- V4SnC2P (P-6m2): r2SCAN states at the Fermi level 0.56 per eV per atom
- Zr4CuZn (P4/mmm): r2SCAN interband ε2 (3 eV) 14, interband ε2 (5 eV) 9.1
- Lu2CI2 (R-3m): r²SCAN+rVV10 electron density of states mass 1.9 m_e, effective density of conduction states at 300 K 6.4e+19 per cm³, distance to the next conduction band 2.87 eV, hole mass 0.59 m_e, hole density of states mass 1.3 m_e, effective density of valence states at 300 K 3.6e+19 per cm³
- BaSrTe4 (P4/nbm): r²SCAN+rVV10 formation energy -1.39 eV per atom
- Ca2ZnRhO6 (P21/c): r2SCAN energy above hull 44 meV/atom, cohesive energy 4.72 eV/atom, density 5.01 g/cm³
- Sc2Pd3Al (P-3m1): r2SCAN resistivity times mean free path along worst axis 12.7 ×10⁻¹⁶ Ω m²
- Cs2RbTlBi2 (Ibam): r²SCAN+rVV10 distance to the next valence band 0.00 eV
- NaCaGeBr5 (C2/c): r²SCAN+rVV10 nearest neighbours (Ge–Br) 2.53 Å, nearest neighbours (Ca–Br) 2.85 Å, nearest neighbours (Na–Br) 2.94 Å
- ytterbium orthotantalate (C2/c): r2SCAN nearest neighbours (Ta–O) 1.86 Å, nearest neighbours (Yb–O) 2.27 Å
- YbAuAl (Pnma): r2SCAN volume 20.6 Å³ per atom
- Ca4SbNSe (Cmcm): r²SCAN+rVV10 formation energy -1.54 eV per atom
- Cs2KMnAs2 (Ibam): r²SCAN+rVV10 volume 34.1 Å³ per atom